{"formula": "Ba2ScZrO6", "sg": "Fm-3m, #225", "case": "Ba_i^{0} center, 30-atom cell, from the pure elements", "xc": "r2SCAN", "E_form [eV]": 2.09}
{"formula": "SrAl3Si", "sg": "I4mm, #107", "case": "Vac_Al^{0} center (4-fold site), 45-atom cell, from the pure elements", "xc": "PBEsol", "E_form [eV]": 0.58}
{"formula": "Mg2RuH6", "sg": "Fm-3m, #225", "case": "Mg_Ru^{0} center, 72-atom cell, from the pure elements", "xc": "SevenNet-l3i5 (machine-learned potential)", "E_form [eV]": 2.50}
{"formula": "HfTi3Mo4C8", "sg": "P2/m, #10", "case": "Vac_C^{0} center (site 3 of 3), 32-atom cell, from the pure elements", "xc": "r2SCAN-L", "remark": "doubtful: it includes the strain energy of another functional's geometry", "E_form [eV]": 0.01}
{"formula": "aluminum niobate (AlNbO4)", "sg": "C2/c, #15", "case": "Nb_Al^{0} center, 24-atom cell, from the pure elements", "xc": "MS1", "remark": "doubtful: it includes the strain energy of another functional's geometry", "E_form [eV]": 2.96}
{"formula": "CaMg2LaAg4", "sg": "R-3m", "case": "neutral Ca vacancy, 32-atom cell, from the pure elements", "xc": "TM", "remark": "doubtful: it includes the strain energy of another functional's geometry", "E_form [eV]": 1.24}
{"formula": "MgY3Pd4", "sg": "P4/mmm, #123", "case": "B_i^{0} center, 32-atom cell, from the pure elements", "xc": "r2SCAN", "E_form [eV]": 1.17}
{"formula": "La2Co2Si", "sg": "R-3m, #166", "case": "La_i^{0} center, 35-atom cell, from the pure elements", "xc": "PET-OMAD-S (machine-learned potential)", "E_form [eV]": 0.50}
{"formula": "TiWP2", "sg": "P-3m1, #164", "case": "Ti_i^{0} center, 36-atom cell, from the pure elements", "xc": "BEEF-vdW", "E_form [eV]": 3.49}
{"formula": "Rh2NiGa3", "sg": "P4/mmm", "case": "neutral Rh-on-Ni antisite, 24-atom cell, from the pure elements", "xc": "optB88-vdW", "remark": "doubtful: it includes the strain energy of another functional's geometry", "E_form [eV]": -0.34}
{"formula": "In4Ga3Sb7", "sg": "Cm, #8", "case": "Sb_Ga^{0} center (site 1 of 3), 42-atom cell, from the pure elements", "xc": "SOGGA", "remark": "doubtful: it includes the strain energy of another functional's geometry", "E_form [eV]": 1.11}
{"formula": "NbW4Mo", "sg": "P3m1, #156", "case": "Vac_W^{0} center (next to 3 Mo, 2 Nb and 3 W), 36-atom cell, from the pure elements", "xc": "PBEsol", "remark": "doubtful", "E_form [eV]": 3.45}
{"formula": "NbW6Mo", "sg": "P4/mmm, #123", "case": "Mo_W^{0} center (site 3 of 3), 32-atom cell, from the pure elements", "xc": "PET-OMat-S (machine-learned potential)", "E_form [eV]": -0.05}
{"formula": "Y4SiSe3", "sg": "I4/mmm", "case": "neutral Si vacancy, 32-atom cell, from the pure elements", "xc": "r2SCAN+SOC", "E_form [eV]": 2.87}
{"formula": "Mg2FePd9", "sg": "P4/mmm, #123", "case": "Fe_Pd^{0} center (site 1 of 4), 48-atom cell, from the pure elements", "xc": "MACE-MPA-0 (machine-learned potential)", "E_form [eV]": -0.08}
{"formula": "Fe2Pt9Zn", "sg": "P4/mmm, #123", "case": "Fe_Pt^{0} center (site 1 of 4), 48-atom cell, from the pure elements", "xc": "SevenNet-0 (machine-learned potential)", "E_form [eV]": -0.14}